{"formula": "Sc:Hf0.5Zr0.5O2, tetragonal P42/nmc, 6.25% cation-site substitution with 1.56% compensating and 1.56% additional uncompensated O-site vacancies", "case": "relaxed lattice parameters and positions (zero stress), one Hf15Zr15Sc2O62 SQS, no configurational averaging", "xc": "r2SCAN+rVV10", "remark": "this method missed its lab check; linear only in small fields", "mean static permittivity (at fixed strain)": 43.4, "lowest principal static permittivity (at fixed strain)": 19.7, "middle principal static permittivity (at fixed strain)": 45.8, "highest principal static permittivity (at fixed strain)": 64.8}